Relaxed structures from a DFT study of interstitial Ag at the Cd core of the Frank partial of interstitial type in CdTe (F-43m)

They can include metastable forms and reference structures, such as a clean host or a free molecule. Learned potentials proposed many of the starting structures, and made any amorphous part.

The defect in the dipole's cell (AgCd312Te312), relaxed in r2SCAN:
625
Lattice="24.1519 -24.6526 0.0031 23.9229 24.6526 -0.1369 0 0 18.5481" pbc="T T T"
Te 33.537 3.343 -0.092
Cd 28.034 4.238 -0.059
Te 41.407 5.065 -0.125
Te 19.867 7.136 -0.058
Te 28.041 7.094 -0.086
Cd 22.589 8.01 -0.073
Cd 38.517 9.315 -0.132
Te 22.677 10.863 -0.092
Cd 17.415 12.188 -0.073
Te 27.929 -15.615 -0.029
Cd 30.62 -14.763 -0.024
Te 14.686 -12.508 0.007
Te 30.632 -11.946 -0.027
Te 22.635 -11.829 -0.027
Cd 33.402 -11.35 -0.027
Cd 17.259 -11.251 -0.011
Cd 25.305 -10.851 -0.031
Te 33.362 -8.497 -0.03
Te 17.36 -8.409 -0.009
Cd 12.053 -8.161 0.02
Te 25.339 -8.013 -0.031
Cd 36.142 -7.97 -0.024
Cd 19.938 -7.163 -0.023
Cd 28.042 -7.114 -0.031
Te 12.224 -5.336 0.048
Cd 6.767 -5.102 0.009
Te 36.075 -5.085 0.008
Te 19.966 -4.304 -0.021
Te 28.1 -4.263 -0.03
Cd 30.84 -3.445 -0.025
Cd 22.641 -3.308 -0.028
Te 6.718 -2.283 -0.005
Te 30.836 -0.553 0
Te 22.62 -0.45 -0.033
Cd 17.058 0.313 -0.029
Cd 33.549 0.302 -0.036
Cd 25.339 0.459 -0.026
Te 17.019 3.323 0.023
Te 25.316 3.313 -0.049
Cd 19.747 4.251 -0.032
Cd 35.839 5.251 0.031
Te 11.86 8.557 0.026
Cd 14.7 8.771 -0.026
Te 14.639 11.64 -0.042
Cd 11.827 5.799 0.293
Cd 37.888 1.905 1.288
Te 8.086 1.557 2.005
Te 43.152 -2.365 2.125
Cd 40.527 -1.447 2.102
Cd 13.676 -1.032 2.094
Cd 45.516 2.396 2.135
Cd 24.129 23.223 2.146
Te 40.242 -5.798 2.182
Cd 43.004 -5.175 2.172
Te 16.006 -4.682 2.237
Cd 8.068 -1.241 2.222
Te 40.461 1.356 2.201
Cd 5.385 2.395 2.174
Te 12.861 4.111 2.235
Cd 39.963 5.785 2.178
Te 23.961 7.078 2.247
Te 32.101 7.202 2.207
Cd 26.662 8.02 2.234
Cd 34.53 8.736 2.204
Te 26.728 10.87 2.212
Te 18.646 11.076 2.246
Te 34.677 11.569 2.193
Cd 21.375 11.862 2.228
Cd 29.39 11.9 2.2
Te 21.413 14.7 2.202
Te 29.456 14.752 2.186
Cd 24.103 15.6 2.194
Cd 16.088 16.031 2.219
Cd 32.04 15.965 2.183
Te 24.109 18.434 2.17
Cd 26.761 19.415 2.174
Te 24.219 -23.259 2.27
Te 21.398 -19.445 2.298
Cd 24.024 -18.42 2.29
Te 16.016 -16.06 2.318
Te 31.927 -15.749 2.283
Te 23.964 -15.597 2.29
Cd 18.62 -14.9 2.302
Cd 26.623 -14.631 2.284
Te 34.691 -12.352 2.316
Te 18.658 -12.07 2.304
Te 26.636 -11.803 2.289
Cd 13.291 -11.742 2.335
Cd 21.271 -10.925 2.293
Cd 29.338 -10.931 2.289
Te 37.435 -9.056 2.29
Te 21.313 -8.08 2.292
Te 29.369 -8.095 2.288
Cd 15.946 -7.537 2.279
Cd 32.122 -7.365 2.285
Cd 23.983 -7.081 2.29
Te 8.226 -5.858 2.302
Te 32.155 -4.493 2.292
Te 24.03 -4.232 2.286
Cd 34.938 -3.834 2.349
Cd 18.562 -3.396 2.298
Cd 26.737 -3.316 2.292
Te 2.844 -2.401 2.311
Te 34.941 -0.887 2.312
Te 18.506 -0.512 2.297
Te 26.752 -0.46 2.292
Cd 29.475 0.435 2.327
Cd 21.208 0.47 2.281
Te 21.168 3.333 2.285
Te 29.459 3.304 2.256
Cd 23.906 4.224 2.272
Cd 32.139 4.312 2.317
Te 37.409 4.514 2.255
Cd 15.65 4.587 2.265
Te 5.054 5.206 2.266
Cd 7.701 6.097 2.274
Te 15.842 7.505 2.28
Cd 18.594 8.216 2.261
Cd 13.348 12.731 2.278
Te 13.426 -8.907 2.359
Cd 10.802 -4.598 2.362
Cd 10.542 9.477 2.376
Te 10.878 -1.761 2.458
Cd 37.024 0.004 4.109
Te 39.024 -2.059 4.385
Cd 11.785 5.474 4.447
Cd 25.521 -22.241 4.544
Cd 38.912 -4.859 4.511
Cd 44.403 -1.421 4.462
Te 4.016 1.441 4.475
Te 44.291 1.388 4.455
Cd 8.981 2.363 4.534
Te 41.395 5.086 4.495
Te 28.045 7.091 4.549
Te 35.966 7.927 4.482
Cd 30.711 8.121 4.534
Cd 38.496 9.286 4.502
Te 22.682 10.864 4.545
Te 30.76 10.993 4.518
Cd 25.373 11.799 4.532
Cd 33.283 12.348 4.52
Te 25.43 14.643 4.51
Te 17.373 14.995 4.537
Cd 28.091 15.644 4.504
Cd 20.12 15.691 4.523
Te 20.134 18.513 4.495
Te 28.11 18.484 4.482
Cd 22.815 19.409 4.491
Te 22.874 22.24 4.467
Te 25.307 -19.417 4.599
Cd 20.094 -18.519 4.623
Cd 27.944 -18.441 4.59
Te 20.012 -15.711 4.622
Te 27.924 -15.621 4.596
Cd 30.61 -14.764 4.583
Cd 22.643 -14.651 4.612
Te 14.699 -12.531 4.639
Te 30.629 -11.946 4.605
Te 22.637 -11.822 4.614
Cd 33.391 -11.316 4.631
Cd 17.254 -11.232 4.612
Cd 25.307 -10.847 4.61
Te 33.359 -8.474 4.612
Te 17.342 -8.387 4.596
Te 25.345 -8.008 4.61
Cd 36.143 -7.963 4.613
Cd 19.934 -7.177 4.61
Cd 28.049 -7.108 4.61
Cd 6.799 -5.072 4.599
Te 36.091 -5.084 4.649
Te 19.975 -4.317 4.598
Te 28.108 -4.257 4.611
Cd 14.692 -3.937 4.63
Cd 30.85 -3.439 4.612
Cd 22.646 -3.308 4.601
Te 6.839 -2.242 4.564
Cd 4.155 -1.377 4.6
Te 22.629 -0.452 4.593
Te 30.877 -0.546 4.636
Cd 17.107 0.413 4.623
Cd 33.595 0.354 4.609
Cd 25.347 0.458 4.607
Cd 41.653 2.302 4.606
Te 25.323 3.313 4.588
Te 33.574 3.324 4.582
Te 16.972 3.365 4.584
Cd 28.044 4.233 4.577
Cd 19.728 4.252 4.593
Cd 35.863 5.081 4.599
Te 8.976 5.167 4.598
Te 19.866 7.136 4.581
Cd 22.591 8.01 4.567
Te 11.843 8.318 4.629
Cd 14.652 8.735 4.583
Te 14.602 11.601 4.597
Cd 17.38 12.159 4.559
Te 9.499 -9.468 4.65
Cd 12.028 -8.113 4.679
Te 14.588 -1.08 4.683
Te 12.137 -5.281 4.75
Te 11.723 1.764 4.938
Cd 11.562 -1.095 5.084
Cd 37.734 2.003 5.725
Cd 40.49 -1.39 6.691
Te 40.24 -5.818 6.825
Cd 42.99 -5.16 6.813
Te 43.109 -2.35 6.769
Te 7.681 1.399 6.797
Cd 45.572 2.381 6.755
Cd 39.965 5.785 6.813
Te 32.102 7.191 6.845
Cd 34.555 8.687 6.807
Te 34.687 11.529 6.822
Cd 29.388 11.896 6.838
Te 21.415 14.695 6.84
Te 29.448 14.749 6.826
Cd 24.106 15.6 6.827
Cd 32.022 15.979 6.828
Te 24.125 18.434 6.803
Cd 26.781 19.42 6.798
Cd 24.161 23.241 6.767
Te 24.291 -23.239 6.884
Te 21.404 -19.458 6.933
Te 29.208 -19.4 6.921
Cd 24.024 -18.426 6.915
Te 31.908 -15.709 6.914
Te 23.973 -15.602 6.925
Cd 18.607 -14.885 6.935
Cd 26.635 -14.642 6.922
Te 34.694 -12.398 6.927
Te 18.647 -12.055 6.934
Te 26.636 -11.812 6.926
Cd 21.265 -10.922 6.933
Cd 29.337 -10.941 6.926
Te 37.427 -9.063 6.926
Te 21.308 -8.077 6.931
Te 29.368 -8.104 6.927
Cd 15.974 -7.604 6.944
Cd 32.117 -7.36 6.934
Cd 23.979 -7.077 6.926
Te 16.092 -4.754 6.93
Te 32.153 -4.492 6.932
Te 24.023 -4.228 6.924
Cd 18.608 -3.382 6.917
Cd 26.732 -3.315 6.928
Te 2.877 -2.394 6.904
Te 18.549 -0.505 6.918
Te 26.753 -0.461 6.928
Cd 21.237 0.476 6.911
Te 40.321 1.396 6.87
Cd 5.077 2.444 6.875
Te 21.161 3.338 6.911
Te 29.446 3.299 6.898
Cd 23.899 4.226 6.901
Cd 32.136 4.291 6.888
Te 37.408 4.529 6.886
Cd 7.718 6.152 6.905
Te 23.965 7.079 6.884
Te 15.816 7.492 6.916
Cd 26.668 8.016 6.87
Cd 18.587 8.213 6.898
Cd 10.543 9.412 6.919
Te 26.727 10.867 6.85
Te 18.637 11.071 6.879
Cd 21.37 11.856 6.862
Cd 13.341 12.728 6.919
Cd 16.083 16.015 6.856
Te 16.01 -16.056 6.958
Cd 13.292 -11.769 6.955
Te 13.44 -8.936 6.971
Te 8.163 -5.846 6.951
Cd 34.938 -3.835 6.984
Cd 8.083 -1.413 6.951
Te 34.916 -0.892 6.963
Cd 29.481 0.431 6.952
Cd 15.912 4.541 6.975
Cd 10.695 -4.523 7.084
Te 12.983 4.722 7.101
Te 10.756 -1.754 7.599
Te 12.018 2.136 7.649
Cd 37.048 0.009 8.68
Te 14.541 -0.915 8.82
Cd 9.226 2.523 8.802
Te 39.032 -2.062 9.006
Cd 38.911 -4.855 9.144
Cd 44.413 -1.422 9.083
Te 44.313 1.388 9.07
Te 41.403 5.074 9.125
Te 35.965 7.916 9.12
Cd 38.485 9.289 9.138
Cd 33.292 12.331 9.14
Te 25.417 14.635 9.149
Cd 28.076 15.632 9.143
Te 20.145 18.53 9.127
Te 28.077 18.47 9.131
Cd 22.829 19.419 9.118
Te 22.893 22.249 9.084
Cd 25.461 -22.227 9.245
Te 25.292 -19.405 9.242
Cd 27.93 -18.432 9.241
Te 20.01 -15.708 9.248
Te 27.928 -15.615 9.246
Cd 22.643 -14.657 9.243
Te 30.631 -11.947 9.247
Te 22.637 -11.827 9.247
Cd 33.401 -11.351 9.247
Cd 25.307 -10.849 9.243
Te 33.361 -8.498 9.243
Te 25.341 -8.01 9.242
Cd 28.045 -7.109 9.242
Te 28.107 -4.259 9.244
Cd 14.667 -3.758 9.158
Cd 30.848 -3.432 9.247
Cd 22.64 -3.308 9.245
Te 22.622 -0.451 9.24
Cd 17.057 0.313 9.245
Cd 33.592 0.363 9.245
Cd 25.344 0.456 9.245
Te 3.94 1.429 9.226
Cd 41.666 2.279 9.187
Te 25.311 3.31 9.222
Te 33.552 3.327 9.202
Cd 28.03 4.23 9.212
Cd 19.747 4.251 9.241
Cd 35.852 5.063 9.224
Te 9.057 5.262 9.214
Te 19.866 7.136 9.216
Te 28.046 7.089 9.187
Cd 22.589 8.009 9.2
Cd 30.715 8.116 9.164
Cd 14.699 8.769 9.248
Te 22.675 10.862 9.183
Te 30.763 10.989 9.154
Te 14.638 11.638 9.232
Cd 25.367 11.792 9.167
Cd 17.415 12.183 9.202
Te 17.39 15.014 9.176
Cd 20.135 15.71 9.157
Cd 20.092 -18.517 9.251
Cd 30.619 -14.763 9.25
Te 14.685 -12.526 9.283
Cd 17.252 -11.258 9.263
Te 9.506 -9.483 9.272
Te 17.36 -8.413 9.265
Cd 12.053 -8.164 9.297
Cd 36.14 -7.965 9.25
Cd 19.936 -7.165 9.251
Te 12.224 -5.338 9.323
Cd 6.764 -5.099 9.284
Te 36.089 -5.088 9.286
Te 19.965 -4.305 9.252
Te 6.718 -2.281 9.27
Cd 4.059 -1.39 9.257
Te 30.872 -0.543 9.274
Te 17.019 3.323 9.297
Te 11.858 8.556 9.3
Cd 11.827 5.799 9.569
Cd 37.734 1.984 10.328
Cd 40.494 -1.377 11.304
Te 8.086 1.557 11.279
Cd 42.996 -5.153 11.446
Te 43.114 -2.344 11.395
Cd 13.674 -1.025 11.368
Cd 5.385 2.395 11.446
Cd 45.511 2.392 11.403
Cd 39.959 5.776 11.43
Cd 34.554 8.693 11.434
Te 24.107 18.434 11.445
Cd 26.759 19.415 11.449
Cd 24.129 23.224 11.423
Te 24.217 -23.259 11.543
Te 40.245 -5.812 11.462
Te 16.006 -4.685 11.511
Cd 8.068 -1.24 11.496
Te 40.336 1.408 11.481
Te 29.434 3.298 11.535
Te 12.86 4.107 11.509
Cd 23.904 4.222 11.544
Cd 32.121 4.29 11.5
Te 37.408 4.508 11.512
Cd 15.649 4.586 11.539
Te 5.053 5.206 11.54
Cd 7.7 6.096 11.547
Te 23.96 7.076 11.52
Te 32.102 7.192 11.482
Cd 26.662 8.016 11.502
Cd 18.594 8.215 11.536
Te 26.728 10.867 11.485
Te 18.645 11.075 11.523
Te 34.687 11.535 11.459
Cd 21.374 11.863 11.504
Cd 29.388 11.899 11.468
Te 21.412 14.701 11.48
Te 29.455 14.752 11.458
Cd 24.102 15.6 11.468
Cd 16.087 16.022 11.495
Cd 32.038 15.966 11.454
Te 21.394 -19.447 11.572
Cd 24.019 -18.422 11.564
Te 16.013 -16.066 11.584
Te 31.926 -15.75 11.557
Te 23.963 -15.598 11.566
Cd 18.614 -14.902 11.571
Cd 26.621 -14.632 11.559
Te 34.69 -12.354 11.59
Te 18.656 -12.072 11.577
Cd 13.29 -11.754 11.607
Te 26.634 -11.805 11.564
Cd 21.268 -10.927 11.565
Cd 29.336 -10.933 11.563
Te 37.433 -9.06 11.562
Te 13.428 -8.917 11.634
Te 21.311 -8.082 11.566
Te 29.366 -8.099 11.562
Cd 15.945 -7.541 11.553
Cd 32.118 -7.368 11.557
Cd 23.982 -7.083 11.563
Te 8.225 -5.857 11.575
Cd 10.801 -4.598 11.635
Te 32.149 -4.498 11.565
Te 24.028 -4.234 11.558
Cd 34.933 -3.84 11.617
Cd 18.561 -3.398 11.572
Cd 26.735 -3.319 11.561
Te 2.843 -2.401 11.587
Te 34.9 -0.896 11.607
Te 18.505 -0.514 11.57
Te 26.754 -0.464 11.563
Cd 29.479 0.431 11.585
Cd 21.208 0.469 11.553
Te 21.166 3.331 11.558
Te 15.841 7.504 11.554
Cd 13.346 12.729 11.551
Te 10.878 -1.761 11.731
Cd 10.541 9.475 11.651
Cd 37.049 0.016 13.278
Te 39.033 -2.049 13.628
Cd 44.392 -1.423 13.721
Te 4.018 1.441 13.748
Te 44.296 1.387 13.729
Cd 11.786 5.473 13.719
Te 35.965 7.906 13.749
Te 22.865 22.24 13.739
Cd 25.524 -22.24 13.812
Cd 38.914 -4.844 13.775
Te 6.839 -2.241 13.839
Cd 41.649 2.275 13.815
Cd 8.979 2.363 13.809
Te 33.529 3.304 13.824
Cd 35.79 5.056 13.79
Te 41.388 5.073 13.757
Te 28.042 7.091 13.822
Cd 22.591 8.008 13.84
Cd 30.706 8.124 13.788
Cd 38.496 9.271 13.766
Te 22.683 10.862 13.819
Te 30.759 10.995 13.788
Cd 25.374 11.797 13.804
Cd 17.381 12.161 13.837
Cd 33.285 12.343 13.77
Te 25.43 14.642 13.783
Te 17.373 14.997 13.817
Cd 28.09 15.643 13.777
Cd 20.117 15.701 13.796
Te 20.128 18.524 13.769
Te 28.111 18.484 13.756
Cd 22.813 19.409 13.765
Te 25.307 -19.416 13.872
Cd 20.082 -18.521 13.893
Cd 27.944 -18.441 13.864
Te 20.006 -15.713 13.895
Te 27.924 -15.622 13.871
Cd 30.611 -14.765 13.857
Cd 22.638 -14.654 13.886
Te 14.699 -12.544 13.913
Te 30.629 -11.947 13.879
Te 22.633 -11.825 13.888
Cd 33.392 -11.317 13.905
Cd 17.252 -11.237 13.885
Cd 25.304 -10.851 13.884
Te 9.5 -9.473 13.917
Te 33.36 -8.475 13.884
Te 17.34 -8.392 13.871
Cd 12.028 -8.114 13.948
Te 25.34 -8.012 13.883
Cd 36.144 -7.963 13.883
Cd 19.932 -7.18 13.884
Cd 28.045 -7.113 13.883
Cd 6.799 -5.071 13.872
Te 36.093 -5.085 13.919
Te 19.973 -4.32 13.872
Te 28.1 -4.263 13.883
Cd 14.691 -3.937 13.903
Cd 30.84 -3.442 13.88
Cd 22.644 -3.31 13.873
Cd 4.155 -1.377 13.874
Te 30.859 -0.552 13.915
Te 22.626 -0.454 13.865
Cd 33.582 0.325 13.887
Cd 17.107 0.412 13.896
Cd 25.344 0.456 13.874
Te 25.315 3.31 13.864
Te 16.972 3.364 13.858
Cd 28.033 4.233 13.852
Cd 19.728 4.251 13.868
Te 8.977 5.168 13.871
Te 19.866 7.135 13.856
Te 11.843 8.317 13.903
Cd 14.652 8.735 13.857
Te 14.603 11.601 13.871
Te 12.137 -5.282 14.023
Te 14.588 -1.08 13.956
Te 11.721 1.765 14.217
Cd 11.561 -1.094 14.358
Cd 37.701 2.003 14.929
Cd 40.488 -1.33 15.909
Te 43.092 -2.335 16.038
Cd 45.586 2.384 16.016
Cd 34.531 8.705 16.036
Cd 24.158 23.241 16.035
Te 40.231 -5.799 16.103
Cd 42.984 -5.147 16.086
Te 7.681 1.399 16.073
Te 40.293 1.447 16.114
Cd 5.077 2.445 16.149
Cd 32.123 4.31 16.106
Te 37.341 4.573 16.135
Cd 40.006 5.747 16.098
Te 32.09 7.203 16.113
Cd 26.665 8.019 16.14
Te 26.728 10.869 16.124
Te 34.681 11.543 16.086
Cd 21.371 11.857 16.134
Cd 29.389 11.897 16.108
Te 21.416 14.697 16.11
Te 29.448 14.75 16.099
Cd 24.107 15.599 16.1
Cd 16.082 16.029 16.132
Cd 32.024 15.978 16.095
Te 24.127 18.433 16.075
Cd 26.782 19.419 16.072
Te 24.301 -23.239 16.156
Te 21.402 -19.457 16.202
Te 29.209 -19.399 16.194
Cd 24.023 -18.426 16.188
Te 15.997 -16.088 16.23
Te 31.91 -15.709 16.189
Te 23.971 -15.603 16.199
Cd 18.593 -14.899 16.205
Cd 26.633 -14.643 16.196
Te 34.695 -12.396 16.201
Te 18.641 -12.066 16.208
Cd 13.292 -11.766 16.222
Te 26.635 -11.813 16.2
Cd 21.259 -10.93 16.206
Cd 29.336 -10.944 16.199
Te 37.429 -9.06 16.199
Te 13.438 -8.934 16.243
Te 21.304 -8.083 16.205
Te 29.366 -8.106 16.201
Cd 15.974 -7.603 16.217
Cd 32.116 -7.367 16.205
Cd 23.975 -7.081 16.199
Te 8.164 -5.847 16.223
Te 16.092 -4.754 16.204
Te 32.141 -4.498 16.203
Te 24.018 -4.232 16.198
Cd 34.923 -3.848 16.242
Cd 18.608 -3.383 16.19
Cd 26.726 -3.319 16.2
Te 2.875 -2.394 16.176
Cd 8.083 -1.412 16.225
Te 18.548 -0.506 16.192
Te 26.739 -0.463 16.202
Cd 29.461 0.433 16.217
Cd 21.237 0.476 16.184
Te 21.16 3.338 16.187
Te 29.442 3.302 16.175
Cd 23.898 4.225 16.179
Cd 15.913 4.541 16.249
Cd 7.718 6.153 16.179
Te 23.965 7.078 16.158
Te 15.817 7.492 16.191
Cd 18.588 8.213 16.172
Cd 10.544 9.413 16.193
Te 18.638 11.071 16.155
Cd 13.343 12.729 16.193
Te 34.925 -0.907 16.259
Cd 10.695 -4.522 16.356
Te 12.984 4.721 16.375
Te 10.756 -1.754 16.873
Te 12.02 2.137 16.928
Ag 36.202 2.425 17.72
Te 14.541 -0.913 18.095
Cd 37.085 -0.139 18.061
Cd 9.227 2.523 18.077
Te 39.104 -2.051 18.29
Cd 44.414 -1.424 18.344
Te 44.339 1.386 18.337
Cd 38.88 -4.865 18.417
Cd 14.667 -3.756 18.431
Cd 41.7 2.275 18.401
Te 35.936 8.035 18.399
Cd 30.706 8.123 18.436
Te 30.761 10.992 18.428
Cd 25.368 11.793 18.442
Cd 33.288 12.339 18.408
Te 25.419 14.636 18.423
Te 17.39 15.021 18.449
Cd 28.078 15.632 18.417
Cd 20.137 15.708 18.427
Te 20.146 18.529 18.391
Te 28.079 18.469 18.404
Cd 22.831 19.417 18.39
Te 22.893 22.247 18.354
Cd 25.463 -22.227 18.52
Te 25.293 -19.405 18.514
Cd 20.1 -18.516 18.523
Cd 27.931 -18.432 18.515
Te 20.004 -15.709 18.52
Cd 22.64 -14.659 18.515
Te 9.505 -9.477 18.543
Cd 4.059 -1.391 18.529
Te 3.942 1.428 18.501
Te 9.057 5.262 18.488
